Computed values

PBE predicts that Hf-site Nb in trigonal CHfNW (space group P3m1) (1 in every 9 substituted) has a density of states within about 0.4 eV of the Fermi level of 0.369 states/eV per atom.
PBEsol+SOC predicts that F-site O in matlockite-type ClFSr (25% O doping) has a net spin moment of the cell of 0.999 μB and a largest spin moment on one atom of 0.744 μB.